* monoclinic HfO2(-111) chlorinated to 2.3 Cl/nm² at terminal sites and 6.9 Cl/nm² at bridging sites, methoxo(methyl)bis(methylcyclopentadienyl)hafnium adsorbed, 1.31 nm² surface unit cell, gas-phase pressure of 10 Pa: transition-state theory on ωB97M-V//r²SCAN+rVV10 (remark: not checked against measurements; includes the strain of a crowded layer) base-10 logarithm of the equilibrium fractional coverage of the intact adsorbate at 250 °C, without reactions -7.1
* clean W(110), tricarbonyl(trimethylenemethane)ruthenium adsorbed on a full inhibitor layer of butanethiol (bound by BuSH → C4H9S* + ½ H2; 6.1 per nm²), 1.48 nm² surface unit cell, gas-phase pressure of 10 Pa: transition-state theory on rev-vdW-DF2//r²SCAN+rVV10 (remark: not checked against measurements; with estimated vibrations) base-10 logarithm of the equilibrium fractional coverage of the intact adsorbate at 250 °C, without reactions -12.0
* β-Si3N4(0001) slab carrying 6.0 OH and 6.0 NH surface groups per nm², bis(ethylbenzene)molybdenum adsorbed, 1.50 nm² surface unit cell, gas-phase pressure of 10 Pa: transition-state theory on HSE06-D3(BJ)//r²SCAN+rVV10 (remark: not checked against measurements; the slab has a lower form) base-10 logarithm of the equilibrium fractional coverage of the intact adsorbate at 250 °C, without reactions -5.7
* amorphous SiO2 with 4.1 F per nm², methoxo(methyl)bis(methylcyclopentadienyl)hafnium adsorbed, 1.45 nm² cell, gas at 10 Pa: transition-state theory on rev-vdW-DF2//r²SCAN+rVV10 (remark: not checked against measurements; one patch of a glass that a learned potential made; the adsorbed molecule has a nearly broken bond; the slab has a lower form) base-10 logarithm of the equilibrium fractional coverage of the intact adsorbate at 250 °C, without reactions -12.1
* clean TiN(100), tricarbonyl(1,3-cyclohexadiene)ruthenium adsorbed on a full inhibitor layer of 3-hexyne (bound by hexyne → C6H9* + ½ H2; 2.8 per nm²), less one molecule per cell,, 1.78 nm² surface unit cell, gas-phase pressure of 10 Pa: transition-state theory on r²SCAN+rVV10 (remark: not checked against measurements; with estimated vibrations) base-10 logarithm of the equilibrium fractional coverage of the intact adsorbate at 250 °C, without reactions -6.5
* bare Cu(110), MoCl5 adsorbed on a full inhibitor layer of aniline (bound by aniline → C6H6N* + ½ H2; 3.7 per nm²), less one molecule per cell,, 1.08 nm² cell, gas at 10 Pa: transition-state theory on rev-vdW-DF2//r²SCAN+rVV10 (remark: not checked against measurements; with estimated vibrations) base-10 logarithm of the equilibrium fractional coverage of the intact adsorbate at 400 °C, without reactions 0.0
* OH-passivated 4H-SiC(0001) (one Si–OH bond per topmost Si), tricarbonyl(2,3-dimethylbutadiene)ruthenium adsorbed, 0.98 nm² surface unit cell, gas-phase pressure of 10 Pa: transition-state theory on ωB97M-V//r²SCAN+rVV10 (remark: not checked against measurements; on the hexagonally stacked one of this polytype's two terraces) base-10 logarithm of the equilibrium fractional coverage of the intact adsorbate at 250 °C, without reactions -8.6
* clean Ru(0001), tricarbonyl(trimethylenemethane)ruthenium adsorbed on a full inhibitor layer of (3-aminopropyl)triethoxysilane (bound by APTES → SiC9H22NO3* + ½ H2; 1.3 per nm²), 1.57 nm² surface unit cell, gas-phase pressure of 10 Pa: transition-state theory on optB88-vdW//r²SCAN+rVV10 (remark: not checked against measurements; it binds more strongly between the inhibitors; with estimated vibrations) base-10 logarithm of the equilibrium fractional coverage of the intact adsorbate at 250 °C, without reactions -7.3
* pristine NiSi(010) in the Pnma setting, where b is the smallest lattice parameter, MoO2Cl2 adsorbed on a full inhibitor layer of aniline (bound by aniline → C6H6N* + H*; 2.7 per nm²), 1.13 nm² surface unit cell, gas-phase pressure of 10 Pa: transition-state theory on rev-vdW-DF2//r²SCAN+rVV10 (remark: not checked against measurements; the slab has a lower form; with estimated vibrations) base-10 logarithm of the equilibrium fractional coverage of the intact adsorbate at 400 °C, without reactions 0.0
* O-precovered Mo(110) (θ = 0.5 ML, threefold hollows, 2×1 structure), tricarbonyl(trimethylenemethane)ruthenium adsorbed on a full inhibitor layer of (dimethylamino)trimethylsilane (bound by SiMe3(NMe2) → SiC3H9* + C2H6N*; 1.1 per nm²), less one molecule per cell,, 1.82 nm² surface unit cell, gas-phase pressure of 10 Pa: transition-state theory on optB88-vdW//r²SCAN+rVV10 (remark: not checked against measurements; with estimated vibrations) base-10 logarithm of the equilibrium fractional coverage of the intact adsorbate at 250 °C, without reactions -6.4
* Si(100)-(2×1), with one NH2 and one H on each dimer, and every NH2 on the same side of the row, MoO2Cl2 adsorbed on a full inhibitor layer of butanethiol (bound by BuSH + NH2* → C4H9S* + NH3; 3.4 per nm²), 1.18 nm² cell, gas at 10 Pa: transition-state theory on optB88-vdW//r²SCAN+rVV10 (remark: not checked against measurements; with estimated vibrations) base-10 logarithm of the equilibrium fractional coverage of the intact adsorbate at 400 °C, without reactions -9.5
* OH-terminated wz-CoO(0001), 5.7 bridge-bonded OH per nm², a model for cobalt's native oxide, MoCl5 adsorbed on a full inhibitor layer of 3-hexyne (bound by hexyne + H* → C6H11*; 2.8 per nm²), less one molecule per cell,, 1.40 nm² surface unit cell, gas-phase pressure of 10 Pa: transition-state theory on rev-vdW-DF2//r²SCAN+rVV10 (remark: not checked against measurements; this method nearly closes the oxide's gap; with estimated vibrations) base-10 logarithm of the equilibrium fractional coverage of the intact adsorbate at 400 °C, without reactions 0.0
* amorphous MoO3 with 4.1 OH per nm² (a model of molybdenum's native oxide), tricarbonyl(trimethylenemethane)ruthenium adsorbed on a full inhibitor layer of ethanol (bound by EtOH + OH* → C2H5O* + H2O; 3.4 per nm²), 1.46 nm² cell, gas at 10 Pa: transition-state theory on HSE06-D3(BJ)//r²SCAN+rVV10 (remark: not checked against measurements; one patch of a glass that a learned potential made; with estimated vibrations) base-10 logarithm of the equilibrium fractional coverage of the intact adsorbate at 250 °C, without reactions -7.1
* bare Pt(111), H2 adsorbed on a full inhibitor layer of 3-hexyne (bound by hexyne → C6H9* + ½ H2; 3.0 per nm²), 1.67 nm² cell, gas at 10 Pa: transition-state theory on r²SCAN+rVV10 (remark: this method missed its lab check on layers' densities and losses) base-10 logarithm of the equilibrium fractional coverage of the intact adsorbate at 250 °C, without reactions -7.2